Computed values

* [Pb(C3H4N2)2(H2O)2]2+ cation in aqueous media, distorted seesaw, singlet, ligand bound by 2 ring N, protonated at ring N ×2; ligand, in any protonation state: imidazole: ωB97M-V/SMD//B3LYP-D4 with no outer waters lowest Wiberg bond order from Pb to the ligand's ring N 0.41, highest Wiberg bond order from Pb to the ligand's ring N 0.42, lowest Wiberg bond order from Pb to water 0.20, highest Wiberg bond order from Pb to water 0.21